## Mg-Ag-Zn compound MgAg$_{6}$Zn in No. 187
DFT (r2SCAN) results
reflectivity for light of wavelength 450 nm: 80 %
reflectivity for light of wavelength 550 nm: 92 %
reflectivity for light of wavelength 633 nm: 93 %
reflectivity for light of wavelength 650 nm: 93 %

## La$_{4}$GeSi$_{3}$ in No. 25
DFT (r2SCAN) results
E$_{form}$: -0.83 eV/atom